{"formula": "Ba2Rh", "sg": "P42/mnm", "case": "(100) surface, 10.7 Å film", "xc": "DFT (r2SCAN)", "work function [eV]": 2.13}
{"formula": "YScAgCu(110) surface", "sg": "F-43m", "case": "9.7 Å film", "xc": "DFT (PBEsol)", "DOS near E_F (about ±0.2 eV) [states/eV per atom]": 0.953}
{"formula": "SrRhPdP2(100) surface", "sg": "I-4m2", "case": "6.2 Å film", "xc": "r2SCAN+rVV10", "γ_surf [J m-2]": 1.14}
{"formula": "HfNbCSn", "sg": "P-3m1", "xc": "DFT (r2SCAN)", "lattice parameter along the a axis [angstrom]": 3.303, "lattice parameter c [angstrom]": 14.05, "D_calc [g cm⁻³]": 10.06, "avg. NN distance r_NN [angstrom]": 2.426, "minimum nearest-neighbour distance [angstrom]": 2.212}
{"formula": "Au5Zn2Al2(001) surface", "sg": "C2/m", "case": "20.7 Å film", "xc": "DFT (PBEsol)", "work function [eV]": 4.55}
{"formula": "Cs2PdBi2(010) surface", "sg": "Cmcm", "case": "7.6 Å film", "xc": "HSE12", "IP [eV]": 2.71}
{"formula": "NbMoSi(001) surface", "sg": "Pnma", "case": "16.1 Å film", "xc": "DFT (r2SCAN)", "DOS near E_F (about ±0.2 eV) [states/eV per atom]": 0.743}
{"formula": "In4GaAl2P7", "sg": "Imm2", "case": "S-for-P substitution (site 3 of 7), 1 in 14", "xc": "DFT (r2SCAN)", "calculated largest eigenvalue gap in the neighborhood of the Fermi level [eV]": 1.413, "calculated energy separation between the highest filled and lowest empty states [eV]": 0.000}
{"formula": "YBiSb4O8BrCl", "sg": "I4mm", "xc": "DFT (PBEsol)", "direction-averaged hole mass m_h (harmonic mean) [m_e]": 0.705, "G_H [GPa]": 43.82, "VRH Young's modulus [GPa]": 111.3, "largest normal-mode wavenumber at the simulation cell's Brillouin-zone center [1/cm]": 529.9, "excess enthalpy over a mechanical mixture of I4/mmm Bi2Sb4O8BrCl and I4/mmm Y2Sb4O8BrCl [meV atom⁻¹]": 3.240, "VRH Poisson's ratio": 0.270}
{"formula": "BaNiSb(001) surface", "sg": "P213", "case": "3.4 Å film", "xc": "DFT (r2SCAN)", "remark": "doubtful", "DOS near E_F (about ±0.2 eV) [states/eV per atom]": 0.912}
{"formula": "ZrS3", "sg": "P21/m", "case": "Lu-for-Zr substitution, 1 in 8", "xc": "r2SCAN+D3(BJ)", "net spin magnetization integrated over the cell [μB]": 0.990, "maximum local spin moment [μB]": 0.089}
{"formula": "CsGaBr4(100) surface", "sg": "Pnma", "case": "18.2 Å film", "xc": "DFT (PBEsol)", "CBM depth below vacuum [eV]": 3.28}
{"formula": "Ru3GaAl2", "sg": "Cmmm", "xc": "v2-sregTM", "DOS near E_F (about ±0.4 eV) [states/eV per atom]": 0.760}
{"formula": "Ru6Ta5MoNi4", "sg": "Fmm2", "xc": "DFT (r2SCAN)", "D_calc [g cm⁻³]": 13.37, "avg. NN distance r_NN [angstrom]": 2.632, "lattice parameter along the a axis [angstrom]": 7.578, "lattice constant b [angstrom]": 7.701, "lattice parameter c [angstrom]": 15.68, "average distance d_avg from Mo to the 12 nearest atoms [angstrom]": 2.782}
{"formula": "ε-InSe", "sg": "P-6m2", "case": "P substituting for Se (site 1 of 2), 1 in 16", "xc": "r2SCAN+D3(BJ)", "lattice parameter along the a axis [angstrom]": 4.042, "lattice parameter c [angstrom]": 16.50, "average of the 3 shortest interatomic distances from the doping site [angstrom]": 2.505, "ΔV_atom/V_atom [%]": -1.327}
{"formula": "LaNiCuSi2", "case": "slab model of the (100) surface, about 8 Å thick (on the ordered crystal's own axes), with Zn for the outermost Cu", "xc": "SOGGA", "work function [eV]": 3.95}
{"formula": "VGeO4", "sg": "I41md", "xc": "DFT (PBEsol)", "maximum local spin moment [μB]": 0.782}
{"formula": "MgLa3In12", "sg": "P4/mmm", "case": "neutral In vacancy (site 4 of 5), 32-atom cell, from the pure elements", "xc": "MACE-MPA-0 (machine-learned potential)", "ΔE_f [eV]": 1.34}
{"formula": "AuBi2As", "case": "slab model of the (11-20) surface, about 10 Å thick (on the ordered crystal's own axes), with Ag for the outermost Au", "xc": "DFT (PBEsol)", "DOS near E_F (about ±0.2 eV) [states/eV per atom]": 0.437}
{"formula": "Ni3Cu5In4", "sg": "P-3m1", "case": "(10-10) surface, 11.1 Å film", "xc": "vdW-DF3-opt2", "remark": "doubtful: it includes the strain energy of another functional's geometry", "γ_surf [J m-2]": 1.33}
{"formula": "Ta3GeSi5", "case": "(001) film, about 13 Å thick ({0001} on the underlying hexagonal axes), with Ga for the outermost Si", "xc": "r2SCAN+rVV10", "DOS near E_F (about ±0.2 eV) [states/eV per atom]": 0.419}
{"formula": "CaYO4(010) surface", "sg": "Cm", "case": "7.5 Å film", "xc": "DFT (PBEsol)", "IP [eV]": 5.03}
{"formula": "CaPtGa5", "sg": "P4/mmm", "case": "Cd-for-Ga substitution (12-fold site), 1 in 20", "xc": "DFT-LDA", "remark": "doubtful: it includes the strain energy of another functional's geometry", "ΔE_sub [eV]": 0.07}
{"formula": "CaAuZn3", "sg": "Cmcm", "case": "(110) surface, 10.2 Å film", "xc": "DFT-LDA", "DOS near E_F (about ±0.2 eV) [states/eV per atom]": 0.445}